DFT results

Formula, Space group, Functional, Result
Ti6RhGe2, P-62m, r²SCAN, states at the Fermi level per eV per atom of its element (Ti 3d) 0.67; states at the Fermi level per eV per atom of its element (Rh 4d) 0.21; states at the Fermi level per eV per atom of its element (Ge 4s) 0.007; states at the Fermi level per eV per atom of its element (Ge 4p) 0.15
Sr3Rh2Sb4, C2/m, r2SCAN+rVV10, states at the Fermi level per eV per atom of its element (Sr 4d) 0.27; states at the Fermi level per eV per atom of its element (Rh 4d) 0.69; states at the Fermi level per eV per atom of its element (Sb 5s) 0.030; states at the Fermi level per eV per atom of its element (Sb 5p) 0.33
LaPt2GaGe, P4/nmm, r²SCAN, states at the Fermi level per eV per atom of its element (Ge 4p) 0.47
MgFe2, P63/mmc, r²SCAN, states at the Fermi level per eV per atom of its element (Fe 3d) 0.40
Y2NiRhAl4, Amm2, r²SCAN, states at the Fermi level per eV per atom of its element (Y 4d) 0.84; states at the Fermi level per eV per atom of its element (Ni 3d) 0.33; states at the Fermi level per eV per atom of its element (Rh 4d) 0.32; states at the Fermi level per eV per atom of its element (Al 3p) 0.41
V2FeNi6, C2/m, r²SCAN, states at the Fermi level per eV per atom of its element (V 3d) 0.93; states at the Fermi level per eV per atom of its element (Fe 3d) 0.62; states at the Fermi level per eV per atom of its element (Ni 3d) 0.67
Ti5In4Al, P4/mmm, r²SCAN, states at the Fermi level per eV per atom of its element (Ti 3d) 0.96; states at the Fermi level per eV per atom of its element (In 5s) 0.010; states at the Fermi level per eV per atom of its element (In 5p) 0.14; states at the Fermi level per eV per atom of its element (Al 3p) 0.13
Ca3Ge5, P-62m, r²SCAN, states at the Fermi level per eV per atom of its element (Ca 3d) 0.36; states at the Fermi level per eV per atom of its element (Ge 4s) 0.025; states at the Fermi level per eV per atom of its element (Ge 4p) 0.31
Cu8Zn2Al, Immm, r²SCAN, states at the Fermi level per eV per atom of its element (Cu 3d) 0.10; states at the Fermi level per eV per atom of its element (Zn 3d) 0.008; states at the Fermi level per eV per atom of its element (Al 3p) 0.53
Mn3BrCl7, P3m1, r2SCAN+U+rVV10, states at the Fermi level per eV per atom of its element (Mn 3d) 0.84; states at the Fermi level per eV per atom of its element (Br 4p) 0.23; states at the Fermi level per eV per atom of its element (Cl 3p) 0.63
Co2IrSb6, P-31m, r²SCAN, states at the Fermi level per eV per atom of its element (Co 3d) 0.79; states at the Fermi level per eV per atom of its element (Ir 5d) 0.29; states at the Fermi level per eV per atom of its element (Sb 5s) 0.017; states at the Fermi level per eV per atom of its element (Sb 5p) 0.37
MnNi4Zn5, P4/mmm, r²SCAN, states at the Fermi level per eV per atom of its element (Mn 3d) 0.81; states at the Fermi level per eV per atom of its element (Ni 3d) 0.38; states at the Fermi level per eV per atom of its element (Zn 3d) 0.011
Ti8Sn2Te, C2/m, r²SCAN, states at the Fermi level per eV per atom of its element (Ti 3d) 0.66; states at the Fermi level per eV per atom of its element (Sn 5s) 0.008; states at the Fermi level per eV per atom of its element (Sn 5p) 0.055; states at the Fermi level per eV per atom of its element (Te 5s) 0.003; states at the Fermi level per eV per atom of its element (Te 5p) 0.025
W2NiIr, Pmm2, r²SCAN, states at the Fermi level per eV per atom of its element (W 5d) 0.61; states at the Fermi level per eV per atom of its element (Ni 3d) 0.64; states at the Fermi level per eV per atom of its element (Ir 5d) 0.32
Ba2Ga5Sn3, C2/c, r²SCAN, states at the Fermi level per eV per atom of its element (Ba 5d) 0.24; states at the Fermi level per eV per atom of its element (Ga 4s) 0.068; states at the Fermi level per eV per atom of its element (Ga 4p) 0.21; states at the Fermi level per eV per atom of its element (Sn 5s) 0.050; states at the Fermi level per eV per atom of its element (Sn 5p) 0.22
Pr2Zn5Sn, Cmcm, r²SCAN, states at the Fermi level per eV per atom of its element (Pr 5d) 0.90; states at the Fermi level per eV per atom of its element (Zn 3d) 0.008; states at the Fermi level per eV per atom of its element (Sn 5s) 0.008; states at the Fermi level per eV per atom of its element (Sn 5p) 0.22
YAgAl, Pnma, r²SCAN, states at the Fermi level per eV per atom of its element (Y 4d) 0.81; states at the Fermi level per eV per atom of its element (Ag 4d) 0.074; states at the Fermi level per eV per atom of its element (Al 3p) 0.51
BaInSn, P63/mmc, r²SCAN, states at the Fermi level per eV per atom of its element (Ba 5d) 0.26; states at the Fermi level per eV per atom of its element (In 5s) 0.063; states at the Fermi level per eV per atom of its element (In 5p) 0.16; states at the Fermi level per eV per atom of its element (Sn 5s) 0.018; states at the Fermi level per eV per atom of its element (Sn 5p) 0.11
La2Cu4Al3Sn, P-4m2, r²SCAN, states at the Fermi level per eV per atom of its element (La 5d) 1.12; states at the Fermi level per eV per atom of its element (La 4f) 0.082; states at the Fermi level per eV per atom of its element (Cu 3d) 0.13; states at the Fermi level per eV per atom of its element (Al 3p) 0.55; states at the Fermi level per eV per atom of its element (Sn 5s) 0.032; states at the Fermi level per eV per atom of its element (Sn 5p) 0.26
Pt3Ga2Sn, P21/m, r²SCAN, states at the Fermi level per eV per atom of its element (Pt 5d) 0.16; states at the Fermi level per eV per atom of its element (Ga 4s) 0.046; states at the Fermi level per eV per atom of its element (Ga 4p) 0.23; states at the Fermi level per eV per atom of its element (Sn 5s) 0.066; states at the Fermi level per eV per atom of its element (Sn 5p) 0.35
Y5Ru2, C2/c, r²SCAN, states at the Fermi level per eV per atom of its element (Y 4d) 0.77; states at the Fermi level per eV per atom of its element (Ru 4d) 0.30
NiPt3Zn4, I4/mmm, r²SCAN, states at the Fermi level per eV per atom of its element (Ni 3d) 0.37; states at the Fermi level per eV per atom of its element (Pt 5d) 0.16; states at the Fermi level per eV per atom of its element (Zn 3d) 0.008
Fe5Co, P2/m, r²SCAN, states at the Fermi level per eV per atom of its element (Fe 3d) 0.55; states at the Fermi level per eV per atom of its element (Co 3d) 0.22
Hf4CrZn3, P4/mmm, r²SCAN, states at the Fermi level per eV per atom of its element (Hf 5d) 0.60; states at the Fermi level per eV per atom of its element (Cr 3d) 0.90; states at the Fermi level per eV per atom of its element (Zn 3d) 0.010
AuSn, P21/m, r²SCAN, states at the Fermi level per eV per atom of its element (Au 5d) 0.10; states at the Fermi level per eV per atom of its element (Sn 5s) 0.098; states at the Fermi level per eV per atom of its element (Sn 5p) 0.48
Ca2Rh12Si7, P-6, r²SCAN, states at the Fermi level per eV per atom of its element (Ca 3d) 0.19; states at the Fermi level per eV per atom of its element (Rh 4d) 0.55; states at the Fermi level per eV per atom of its element (Si 3p) 0.26
Ba2Mg4AgGe3, P-4m2, r²SCAN, states at the Fermi level per eV per atom of its element (Ba 5d) 0.23; states at the Fermi level per eV per atom of its element (Ag 4d) 0.017; states at the Fermi level per eV per atom of its element (Ge 4s) 0.012; states at the Fermi level per eV per atom of its element (Ge 4p) 0.34
W2FeRh9, P4/mmm, r²SCAN, states at the Fermi level per eV per atom of its element (W 5d) 0.35; states at the Fermi level per eV per atom of its element (Fe 3d) 0.42; states at the Fermi level per eV per atom of its element (Rh 4d) 0.53
Cu7Ag, P-1, r²SCAN, states at the Fermi level per eV per atom of its element (Cu 3d) 0.094; states at the Fermi level per eV per atom of its element (Ag 4d) 0.053
LaZnGa6, P4/mmm, r²SCAN, states at the Fermi level per eV per atom of its element (La 5d) 0.36; states at the Fermi level per eV per atom of its element (La 4f) 0.19; states at the Fermi level per eV per atom of its element (Zn 3d) 0.012; states at the Fermi level per eV per atom of its element (Ga 4s) 0.068; states at the Fermi level per eV per atom of its element (Ga 4p) 0.20
TiB, Cmcm, r²SCAN, states at the Fermi level per eV per atom of its element (Ti 3d) 0.82; states at the Fermi level per eV per atom of its element (B 2p) 0.074
ZrNbSe4, P2/m, r2SCAN+rVV10, states at the Fermi level per eV per atom of its element (Zr 4d) 0.45; states at the Fermi level per eV per atom of its element (Nb 4d) 1.25; states at the Fermi level per eV per atom of its element (Se 4p) 0.16